First-principles data

| crystal | symmetry | system | functional | calculated VBM–CBM gap [eV] | measured |
|---|---|---|---|---|---|
| Ag$_{4}$BaPd$_{2}$Sr | Amm2 | 1:1 superlattice | r²SCAN | 0.00 | - |
| SnTe$_{2}$ | P-3m1 | - | HSE06+D3(BJ) | 0.00 | - |
| GeRuTa | Pnma | - | HSE | 0.00 | - |
| C$_{2}$Mg$_{2}$Mo$_{2}$TiZr | P3m1 | 1:1 superlattice | GGA-PBEsol | 0.00 | - |
| AgIn$_{2}$ | P6$_{3}$/mmc | - | HSE12s | 0.00 | AgIn2 (C16, I4/mcm): band gap = 0 eV (a metal, no gap) |
| LiPd4In | F-43m | - | r²SCAN | 0.00 | - |
| As$_{2}$HgP$_{2}$Zn | R3m | 1:1 superlattice | HSE03 | 0.00 | - |
| Bi$_{2}$Ga$_{2}$SSe | Cm | 1:1 superlattice | r²SCAN+D3(BJ) | 0.39 | - |
| NpAlGa | P6/mmm | 1 + 1 superlattice | HSE12s | 0.00 | - |
| Cd2ZnHgS4 | Pm | 1 + 1 superlattice | HSE06@PBE | 1.62 | - |
| PbSnTe$_{2}$ | P-3m1 | 1:1 superlattice | GGA-PBEsol | 0.00 | - |
| Ag$_{2}$CdPdY$_{4}$ | P4/nmm | 2:2 superlattice | HSE | 0.00 | - |
| PbZnSeTe | - | sheet, two layers, turned 180°, Se over a hollow | HSE06+D3 | 1.48 | - |
| GaSe | - | ultrathin sheet | HSE06+D3 | 2.78 | - |
| CoPt$_{2}$ | I4/mmm | - | MS-B86bl | 0.00 | - |
| Ba$_{2}$PSbSn | P2$_{1}$/m | - | r²SCAN0 | 0.88 | - |
| Cu$_{2}$LaLiP$_{2}$ | P-3m1 | - | LDA | 0.00 | - |
| BaCaZrPbO6 | C2/m | 2 + 2 superlattice | HSE | 3.74 | - |
| SSb$_{2}$Se$_{2}$ | - | ultrathin sheet, bilayer, 180° twist, Se on top of S | HSE03 | 0.63 | - |
| CrFeInY$_{2}$ | Pmma | 2:2 superlattice | HSE | 0.00 | - |
| BaSrSn2N4 | I-4 | 1 + 1 superlattice | vdW-DF3-opt2 | 1.30 | - |
| CdCr$_{2}$Hf$_{4}$Zn | Pmmm | 1:1 superlattice | HSE | 0.00 | - |
| AuCuF$_{2}$S$_{2}$ | P2/m | 1:1 superlattice | rVV10 | 0.00 | - |
| ordered TaAs$_{0.5}$P$_{0.5}$ | Imm2 | 3:3 superlattice | GGA-PBEsol | 0.00 | - |